the gas-phase reaction AlMe2Cl + HF → AlMeFCl + CH4 | ωB97M(2)//PBE0-D3(BJ) (remark: not checked against measurements; the reactants first form a complex; the barrier from the reactants' complex may be much higher) | ΔH^‡ at 298 K for one step, referenced to isolated reactants: -17.1 kJ mol⁻¹
protolytic elimination of HCl from MoO2Cl2 + H2O2 to form MoO2(OOH)Cl in the gas phase | CCSD(T)//ωB97X-D3(BJ) (remark: the same calculation in ωB97M-V missed its lab check on activation energies; its basis overbinds saddles with such heavy atoms, so the barrier is probably too low) | activation enthalpy at 298 K relative to the separated reactants on the singlet surface: 37.6 kJ mol⁻¹
gas-phase protolysis Rh(acac)3 + HCl → Rh(acac)2Cl + Hacac, Hacac: acetylacetone (enol), acac: acetylacetonate | PW6B95-D3(BJ)//ωB97X-D3(BJ) (remark: the same calculation in ωB97M-V missed its lab check on activation energies) | activation enthalpy at 298 K relative to the separated reactants on the singlet surface: 91.1 kJ mol⁻¹
formation of MoO(OH)2F2 from MoO2F2 and H2O via gas-phase addition | ωB97M-V//ωB97X-D3(BJ) (remark: not checked against measurements) | activation enthalpy at 298 K relative to the separated reactants on the singlet surface: 58.0 kJ mol⁻¹
formation of RuO2(OH)2 from RuO4 and H2 via gas-phase addition | ωB97M-V//ωB97X-D3(BJ) (remark: not checked against measurements) | activation enthalpy at 298 K relative to the separated reactants on the singlet surface: 53.8 kJ mol⁻¹
gas-phase reaction Sn(NEt2)4 → SnH(NEt2)3 + EtN=CHMe | r2SCAN-D4//PBE0-D3(BJ) (remark: not checked against measurements) | enthalpy of activation at 298 K (one step): 185.6 kJ mol⁻¹
gas-phase reaction HfCp2Cl2 + Si(OH)3(Si(OH)3) → Hf(Si(OH)3)Cp2Cl + SiCl(OH)3, second reactant: a molecular model of an oxygen vacancy, which is an Si-Si bond; surface modeled: silica | PW6B95-D3(BJ)//ωB97X-D3(BJ) (remark: not checked against measurements; another of the model's groups binds in the highest saddle, which may lie too low) | activation enthalpy at 298 K relative to the separated reactants on the singlet surface: 99.8 kJ mol⁻¹
gas-phase reaction SiH3(NEtMe) → SiH4 + MeN=CHMe | PBE0-D3(BJ) (remark: not checked against measurements) | enthalpy of activation at 298 K (one step): 287.8 kJ mol⁻¹ | single-step entropy of activation, ΔS‡, at 298 K and 1 bar: -3 J/(mol K)
the gas-phase reaction Rh(acac)3 + H2O → Rh(OH)(acac)2 + Hacac, acac: acetylacetonato | r2SCAN-D4//PBE0-D3(BJ) (remark: not checked against measurements; the saddle lies below the separated products; a lower saddle may have been missed; the barrier from the reactants' complex may be much higher) | ΔH^‡ at 298 K for one step, referenced to isolated reactants: 103.9 kJ mol⁻¹
protolytic elimination of CH4 from Zn(CH3)2 + N2H4 to form Zn(NH2NH)(CH3) in the gas phase | r2SCAN-D4//ωB97X-D3(BJ) (remark: the same calculation in ωB97M-V missed its lab check on activation energies) | activation enthalpy at 298 K relative to the separated reactants on the singlet surface: 84.6 kJ mol⁻¹
gas-phase reaction RuO4 + Si(NH2)4 → RuO3(NHSi(NH2)3)(OH), second reactant: a molecular model of an amino group; surface modeled: silicon nitride | PBE0-D3(BJ)//ωB97X-D3(BJ) (remark: not checked against measurements; spin-contaminated; part of the path wasn't followed, so the barrier may be higher) | activation enthalpy at 298 K relative to the separated reactants on the singlet surface: 116.1 kJ mol⁻¹
gas-phase reaction SiMe3(NEt2) + H2O → SiMe2(NEt2)(OH) + CH4 | CCSD(T)//PBE0-D3(BJ) (remark: not checked against measurements; the barrier from the reactants' complex may be much higher) | ΔH^‡ at 298 K for one step, referenced to isolated reactants: 189.6 kJ mol⁻¹
the gas-phase reaction Pb(OiPr)4 → PbH(OiPr)3 + Me2CO | r2SCAN-D4//PBE0-D3(BJ) (remark: not checked against measurements) | enthalpy of activation at 298 K (one step): 155.2 kJ mol⁻¹
insertion reaction BCl3 + SiF2 → BCl2SiClF2 in the gas phase | PW6B95-D3(BJ)//ωB97X-D3(BJ) (remark: the same calculation in ωB97M-V missed its lab check on activation energies) | activation enthalpy at 298 K relative to the separated reactants on the singlet surface: 10.9 kJ mol⁻¹
RhCl(CO) + CH3CH2I → Rh(C2H5)ClI(CO) (gas phase, oxidative addition) | ωB97M-V//ωB97X-D3(BJ) (remark: this method missed its lab check on activation energies; backside and radical paths weren't searched) | activation enthalpy at 298 K relative to the separated reactants on the singlet surface: -20.0 kJ mol⁻¹
gas-phase reaction SiH3(NHMe) → SiH4 + HN=CH2 | PBE0-D3(BJ) (remark: not checked against measurements) | enthalpy of activation at 298 K (one step): 326.8 kJ mol⁻¹ | single-step entropy of activation, ΔS‡, at 298 K and 1 bar: -17 J/(mol K)